Calculated properties

HfO2 (Pca21), N on O's site next to Ti on Hf's site, charge 0, spin 1/2, on the O site with 3 Hf at a mean 2.10 Å, about C1 symmetry, nucleus: Ti with 1 N at 1.94 Å and 6 O at 2.03 to 2.28 Å, part of the defect, 1.94 Å from the atom with the most spin / hybrid DFT (HSE06) (remark: transition-metal guests' couplings missed their lab check; this charge is never the stable one; the electron may be partly the host's own) / isotropic ⁴⁷Ti hyperfine coupling a 4.56 MHz / axial ⁴⁷Ti hyperfine coupling b (A∥ = a + 2b) 0.36 MHz
amorphous Al2O3 on amorphous In3GaZn2O8, Ga atom (bonded to 3 O at 1.78 to 1.81 Å and 1 F at 1.90 Å; bonded to the added F; 0.9 Å into the amorphous In3GaZn2O8 from the interface) at an O vacancy with added F (charge +1; 1.2 Å into the amorphous In3GaZn2O8 from the interface) in a stack / HSE06 ΔSCF (remark: atoms' shifts narrowly missed their lab check; one small model of the interface) / core-level Ga 2p binding-energy shift (relative to the same atom without the defect) 0.92 eV
(2×2)-O/Ru(0001), 0.25 ML in hcp hollow sites, band of the antisymmetric deformation of CH3 bonded to Al and Ru (the higher in wavenumber of 2 such; one mode per cell) at the reacting site after the step AlMe3 → AlMe2* + Me*, 1.0 nm² cell / r2SCAN+rVV10 (remark: not checked against measurements; the product may have lower forms) / infrared intensity (per cell, field normal to the surface) 0.3 km/mol
Si44O66 model of amorphous SiOₓ with x = 1.5, one NH3 molecule, at one cell's bottleneck, in a ring of 9 Si and 6 O atoms, centred 1.85 Å from the nearest atom of the undisturbed glass, closest contact H to O 1.90 Å / transition-state theory on r2SCAN+rVV10 (remark: not checked against measurements; the glass is a bond-switching model; for the intact gas, which may also react with the glass; uncertain by an order of magnitude or more; a real film may be far more permeable) / log10 of the permeability in mol/(m s Pa) (that cell's, dilute gas, 200 °C) -24.7 / log10 of the permeability in mol/(m s Pa) (that cell's, dilute gas, 400 °C) -21.8 / log10 of the permeability in mol/(m s Pa) (that cell's, dilute gas, 900 °C) -18.7
Ge4Se3S (P-1), Er on Ge's site, an ordered alloy, on the 2i site with 1 S + 2 Se neighbours at a mean 2.53 Å, with the pure elements as reservoirs / rev-vdW-DF2 with HSE06 band edges (remark: the guest's 4f shell is frozen; not checked against measurements) / formation energy with Fermi level in mid gap -3.02 eV / most stable charge with Fermi level in mid gap 1 e
Co substituting for Al at the coincidence interface of Al-terminated θ-CuAl2(001) with Ti(0001), one solute atom per 1.08 nm², matched at 3:15 surface cells, rotated by 15°, Ti strained by 0.1% and -3.6% / DFT (r2SCAN) (remark: this method missed its lab check; an idealized interface, with no sites tried inside the Ti; the partner has distorted; may depend strongly on the coverage; the host has moments that may be an artifact; the interface was relaxed in a higher electronic state; the conductor would break within itself first; the fracture surfaces are metastable) / Rice-Wang change in the work of separation per solute atom (negative if embrittling) (solute on the Ti fracture surface) 1.01 eV / change in the work of separation per area (solute on the Ti fracture surface) 0.15 J/m²
cubic Al2Au (No. 225), Au-site Pd / RPBE on r2SCAN geometries (remark: not checked against measurements) / solution energy (against bulk Pd and bulk Au) -0.66 eV
hafnon (HfSiO4), complex of Si-site B and Hf-site Ti, in its lowest form at each charge / hybrid DFT (HSE06) (remark: not checked against measurements) / relaxation volume (charge -1, Fermi level at the valence band top) -11.3 Å³ / relaxation volume (charge -1, Fermi level at the conduction band bottom) -15.2 Å³ / slope of the formation energy with tensile biaxial strain in the (001) plane (charge -1, Fermi level at the valence band top) 227 meV/% / slope of the formation energy with tensile strain under uniaxial stress along [100] (charge -1, Fermi level at the valence band top, minimum over orientations) 106 meV/% / slope of the formation energy with tensile strain under uniaxial stress along [100] (charge -1, Fermi level at the valence band top, maximum over orientations) 110 meV/%
oxalic acid cleavage of the Ge-O bond in Ge(OH)3-OGe(OH)3, a cluster model of GeO2, in aqueous solution, 3 further explicit waters, etchant at 1 mol/L, associative path / ωB97M-V/C-PCM//B3LYP-D4 (remark: this method missed its lab check) / Gibbs energy of the reactant complex relative to the separated reactants (25 °C) 44.5 kJ/mol / Gibbs energy of the first transition state relative to the separated reactants (Ge-O forms, 25 °C) 69.6 kJ/mol / Gibbs energy of the first intermediate relative to the separated reactants (adduct, 25 °C) 41.6 kJ/mol / Gibbs energy of the second intermediate relative to the separated reactants (adduct, 25 °C) 22.0 kJ/mol / Gibbs energy of the third transition state relative to the separated reactants (Ge-O forms and H transfer, 25 °C) 42.4 kJ/mol / Gibbs energy of the third intermediate relative to the separated reactants (adduct, 25 °C) 1.3 kJ/mol
amorphous Si30B8O72 (borosilicate glass, 4 B : 15 Si), reaction Si-O + H2 → Si-H + H-O of one molecule with one Si-O bond, at one 1.63 Å bond picked as typical, with the attacked Si bonded to 4 O, and the leaving O to 2 Si at an angle of 124° to the bond / r2SCAN+rVV10 (remark: not checked against measurements; the glass is a bond-switching model) / energy of the molecule beside the bond before it reacts (relative to the free gas and the empty glass) -0.11 eV
amorphous In-Ga-Zn oxide (In:Ga:Zn = 1:4:1), Zn atom (bonded to 4 O; 3.65 Å from the defect) at an O vacancy (charge 0; the missing O was bonded to 3 Ga; nearest metals Ga at 2.2 Å, Ga at 2.3 Å, Ga at 2.3 Å, Zn at 2.8 Å and Ga at 3.1 Å) / LAK on r2SCAN geometries (remark: such values missed their lab check; a learned potential made the glass; includes a lasting rearrangement of the glass) / quadrupole coupling C_Q of ⁶⁷Zn -28.4 MHz
yttrium aluminum garnet (Al5Y3O12), Al-site Rh, on the 16a site with 6 O neighbours at a mean 1.92 Å / DFT (r2SCAN) / distance from the Rh atom to its nearest neighbour, O (charge 0) 2.05 Å / displacement of the Rh atom from the lattice site (charge 0) 0.00 Å / distance from the Rh atom to its nearest neighbour, O (charge -1) 2.10 Å / displacement of the Rh atom from the lattice site (charge -1) 0.00 Å / distance from the Rh atom to its nearest neighbour, O (charge -2) 2.26 Å / displacement of the Rh atom from the lattice site (charge -2) 0.13 Å
Al(C2H5)3* → Al(C2H5)2* + C2H5* step on a mixed Al/Ni-terminated NiAl(110) slab carrying 0.6 co-adsorbed iPr-amd per nm², 1.64 nm² cell, iPr-amd: N,N'-diisopropylacetamidinate / r2SCAN+rVV10//rev-vdW-DF2 (remark: the same calculation in rev-vdW-DF2 missed its lab check on clean surfaces' barriers) / activation barrier from the adsorbed reactant 0.28 eV / energy of the transition state relative to the gas-phase reactant -1.19 eV
AlN, complex of Al-site Ca and Al-site Zn, charge 0, spin 1, about C1 symmetry, nucleus: Ca with 5 N at 2.17 to 2.82 Å, part of the defect, 2.23 Å from the atom with the most spin / PBEsol on HSE06 geometries (remark: the isotropic part lacks core polarization) / isotropic ⁴³Ca hyperfine coupling a 3.57 MHz / axial ⁴³Ca hyperfine coupling b (A∥ = a + 2b) -3.40 MHz
hydroxylated α-cristobalite SiO2(101) (single silanols, 4.9 OH/nm²), reaction O-Ge(OEt)3* + NH3 → O-Ge(NH2)(OEt)2* + EtOH (co-reactant's ligand exchange; following O-H* + Ge(OEt)4 → O-Ge(OEt)3* + EtOH; the grafted Ge is bonded to one O of the surface), 1.63 nm² cell / HSE06-D3(BJ)//r2SCAN+rVV10 (remark: r2SCAN+rVV10 missed its lab check on barriers; a higher saddle may lie on the way) / activation barrier (from the adsorbed state) 0.88 eV / transition-state energy (relative to the separated reactants) 0.13 eV / reverse barrier (from the adsorbed products) 0.51 eV / overall barrier (largest rise from any state to a later one, desorption included) 1.18 eV
the aqueous cleavage of the Si-F bond of Si(OH)3-F by acid hydrolysis with H3O⁺, no further explicit waters, etchant at 1 mol/L, associative path / DLPNO-CCSD(T)/CBS//B3LYP-D4 plus ωB97M-V/SMD solvation (remark: this method missed its lab check; the change with temperature is unreliable; with so few waters the barrier may be far off) / log10 of the Eyring rate per bond in s⁻¹ (80 °C, 1 mol/L of etchant) -10.9 / log10 of the Eyring rate per bond in s⁻¹ (160 °C, 1 mol/L of etchant) -7.7